Simulation summary

| Crystal | Space group | System | Functional | Result |
|---|---|---|---|---|
| AgSbS2 | R3m | - | PBEsol | electron band mass 0.16 m₀ |
| HfTiN2 | P4/mmm | at 6 GPa | PBEsol | ΔV/V0 -1.965 % |